First-principles data

* scheelite SrWO4, (001)-oriented surface: HSE06, as a correction to r²SCAN+U electron affinity by HSE06 2.31 eV, ionisation energy by HSE06 8.36 eV
* orthorhombic BaNb2O6 [Pbam], (001)-oriented surface: HSE06, as a correction to r²SCAN (remark: about 0.7 eV more on a face of like energy) electron affinity by HSE06 2.37 eV, ionisation energy by HSE06 at the most stable face 6.51 eV
* cubic Dy2O3, (111)-oriented surface: HSE06, as a correction to r²SCAN (remark: 4f levels left out) electron affinity by HSE06 1.42 eV, ionisation energy by HSE06 at the most stable face 6.91 eV
* ilmenite NaSbO3 [R-3], (0001) surface: HSE06, as a correction to r²SCAN electron affinity by HSE06 1.78 eV, ionisation energy by HSE06 at the most stable face 6.54 eV
* tetragonal MgTa2O6 [P42/mnm], (110)-oriented surface: HSE06, as a correction to r²SCAN electron affinity by HSE06 4.20 eV, ionisation energy by HSE06 8.64 eV
* beta-TeO3, (21-31)-oriented surface: HSE06, as a correction to r²SCAN electron affinity by HSE06 5.51 eV, ionisation energy by HSE06 8.53 eV
* Y3Ge6N11 [P4bm], (100) surface: HSE06, as a correction to r²SCAN (remark: a learned potential puts a cut that couldn't be used 0.36 J/m² lower; the crystal distorts in a learned potential) electron affinity by HSE06 1.70 eV, ionisation energy by HSE06 at the most stable face 5.77 eV
* orthorhombic SmCrO3, (121)-oriented surface: HSE06, as a correction to r²SCAN (remark: 4f levels left out) electron affinity by HSE06 2.18 eV, ionisation energy by HSE06 6.59 eV
* tetragonal LiBO2, (110)-oriented surface: HSE06, as a correction to r²SCAN electron affinity by HSE06 -0.99 eV, ionisation energy by HSE06 at the most stable face 8.21 eV
* monoclinic SmBiO4 [C2/c], (021)-oriented surface: HSE06, as a correction to r²SCAN (remark: 4f levels left out) electron affinity by HSE06 5.08 eV, ionisation energy by HSE06 7.32 eV
* M-GdNbO4, (010)-oriented surface: HSE06, as a correction to r²SCAN electron affinity by HSE06 3.06 eV, ionisation energy by HSE06 8.31 eV
* trigonal Tl4V2O7 [P-3m1], (0001)-oriented surface: HSE06, as a correction to r²SCAN electron affinity by HSE06 1.82 eV, ionisation energy by HSE06 5.27 eV
* HfTiO4 [P21212], (111) surface: HSE06, as a correction to r²SCAN (remark: about 0.6 eV more on a face of like energy) electron affinity by HSE06 4.08 eV, ionisation energy by HSE06 8.46 eV
* ilmenite-type LiAsO3 [R-3], (0001)-oriented surface: HSE06, as a correction to r²SCAN electron affinity by HSE06 1.58 eV, ionisation energy by HSE06 at the most stable face 7.59 eV
* rhombohedral Y2CS [R-3m], (10-14)-oriented surface: HSE06, as a correction to r²SCAN electron affinity by HSE06 3.43 eV, ionisation energy by HSE06 at the most stable face 3.88 eV
* cubic SrCa3O4 [Pm-3m], (100)-oriented surface: HSE06, as a correction to r²SCAN (remark: from the mean of two faces 0.8 eV apart) electron affinity by HSE06 -0.40 eV, ionisation energy by HSE06 at the most stable face 4.62 eV
* tetragonal CaCuSeF [P4/nmm], (102)-oriented surface: HSE06, as a correction to r²SCAN electron affinity by HSE06 2.12 eV, ionisation energy by HSE06 at the most stable face 4.64 eV
* rhombohedral Ba2SrTeO6 [R-3], (01-12)-oriented surface: HSE06, as a correction to r²SCAN (remark: from the mean of two faces 0.8 eV apart; about 1.3 eV less on a face of like energy) electron affinity by HSE06 0.19 eV, ionisation energy by HSE06 5.57 eV
* Pb2ZrTiO6 [I4mm], (110) surface: HSE06, as a correction to r²SCAN electron affinity by HSE06 2.06 eV, ionisation energy by HSE06 at the most stable face 5.46 eV
* perovskite CaMnO3 [Pnma], (100)-oriented surface: HSE06, as a correction to r²SCAN electron affinity by HSE06 5.05 eV, ionisation energy by HSE06 7.65 eV
* BiGaO3 [Pcca], (010) surface: HSE06, as a correction to r²SCAN electron affinity by HSE06 2.21 eV, ionisation energy by HSE06 5.30 eV
* ZnGa2O4 spinel, (100)-oriented surface: HSE06, as a correction to r²SCAN electron affinity by HSE06 3.17 eV, ionisation energy by HSE06 7.57 eV
* wolframite InTaO4 [P2/c], (010) surface: HSE06, as a correction to r²SCAN electron affinity by HSE06 2.68 eV, ionisation energy by HSE06 7.99 eV
* BaSrMgTeO6 [F-43m], (111) surface: HSE06, as a correction to r²SCAN (remark: from the mean of two faces 0.5 eV apart; about 2.2 eV more on a face of like energy) electron affinity by HSE06 0.76 eV, ionisation energy by HSE06 5.09 eV
* orthorhombic La3GaO6 [Cmc21], (110)-oriented surface: HSE06, as a correction to r²SCAN electron affinity by HSE06 0.23 eV, ionisation energy by HSE06 at the most stable face 5.74 eV
* orthorhombic BaEr2O4 [Pnma], (001)-oriented surface: HSE06, as a correction to r²SCAN (remark: about 1.8 eV less on a face of like energy; 4f levels left out) electron affinity by HSE06 0.97 eV, ionisation energy by HSE06 at the most stable face 5.78 eV
* orthorhombic Ca2ZrO4 [Pbam], (111)-oriented surface: HSE06, as a correction to r²SCAN electron affinity by HSE06 0.49 eV, ionisation energy by HSE06 6.01 eV
* orthorhombic Cd(IO3)F [P212121], (110)-oriented surface: HSE06, as a correction to r²SCAN electron affinity by HSE06 2.67 eV, ionisation energy by HSE06 8.10 eV
* monoclinic SrPO3F [P21/c], (001)-oriented surface: HSE06, as a correction to r²SCAN (remark: about 0.5 eV less on a face of like energy) electron affinity by HSE06 1.03 eV, ionisation energy by HSE06 8.35 eV
* La2SiO5 [P21/c], (10-1) surface: HSE06, as a correction to r²SCAN electron affinity by HSE06 0.69 eV, ionisation energy by HSE06 6.91 eV
* alpha-SrSiO3, (10-1)-oriented surface: HSE06, as a correction to r²SCAN electron affinity by HSE06 1.58 eV, ionisation energy by HSE06 8.00 eV
* Y3GaO6 [Cmc21], (110) surface: HSE06, as a correction to r²SCAN electron affinity by HSE06 0.80 eV, ionisation energy by HSE06 at the most stable face 6.29 eV